K2IrBr6 (Fm-3m) was studied in PET-OMat-S (machine-learned potential), where its compression modulus equals 12 GPa.